Simulation summary

Q: What does r²SCAN give for orthorhombic NiGa₂(123) (space group Immm, orthorhombic) (no spin)?
A: The work function is 4.6 eV.

Task: estimate the r²SCAN result for La2IrI2 (space group P-3m1).
Answer: density 6.66 g/cm³, energy above competing phases 54 meV/atom, cohesive energy 4.85 eV/atom and states at Fermi level 0.64 per eV per atom

Q: What does r2SCAN+U give for monoclinic Li₆CoAs₈O₂₄ (space group C2, monoclinic)?
A: The net magnetic moment is 0.0 μB per atom.

Q: What does r²SCAN give for hexagonal CoRuP₂(101̄2) (space group P6₃/mmc, hexagonal) (no spin) (remark: perhaps lowered by a distortion)?
A: The surface energy is 1.1 J/m².

Task: estimate the r²SCAN result for triclinic Ag₁₅HgMoO₄(AsO₄)(SO₄)₂Te₄ (space group P1, triclinic).
Answer: density 6.84 g/cm³ and cohesive energy 3.59 eV/atom

Q: What does r2SCAN+rVV10 give for hexagonal Zn₃AsTe₂ (space group P6₃mc, hexagonal)?
A: The net magnetic moment is 0.0 μB per atom.

Task: estimate the r2SCAN+rVV10 result for Al7Ge2P7 (space group R3m).
Answer: net magnetic moment 0.0 μB per atom

Q: What does r²SCAN give for tetragonal TaMnNi₂Pt₄ (space group I4/mmm, tetragonal)?
A: The density is 16.58 g/cm³, the cohesive energy is 5.96 eV/atom and the states at Fermi level is 0.519 per eV per atom.

Measurements on Pb3O4 (P42/mbc) find a band gap of 2.1 eV (diffuse reflectance spectroscopy).
Task: estimate the HSE result for minium (Pb₃O₄).
Answer: calculated band gap 2.2 eV

Q: What does HSEsol give for Sc2Th3N6 (space group R-3c)?
A: The calculated band gap is 2.3 eV.

Task: estimate the r2SCANh result for Na2BaSr6Si2S7 (space group P21/m).
Answer: calculated band gap 2.4 eV

Q: What does HSE give for trigonal Ac₄O₅S (space group P3̄m1, trigonal)?
A: The calculated least direct gap is 4.33 eV and the calculated band gap with spin-orbit coupling is 4.23 eV.

Task: estimate the r2SCAN+rVV10 result for Mg2SiTe4 (space group I-4).
Answer: net magnetic moment 0.0 μB per atom

Q: What does r²SCAN give for monoclinic Ti₁₀O₁₉(101̄) (space group C2/m, monoclinic)?
A: The work function is 4.0 eV.

Q: What does r²SCAN give for the (010) surface of UHf3C4 (space group Cmmm) (remark: on the HfC side of (010), N next to Hf, H to C)?
A: The energy of NH3's fragments side by side in r2SCAN is -0.93 eV.

Q: What does r²SCAN give for orthorhombic CaNiO₃ (space group Pnma, orthorhombic)?
A: The density is 4.84 g/cm³, the energy above competing phases is 100 meV/atom and the cohesive energy is 4.86 eV/atom.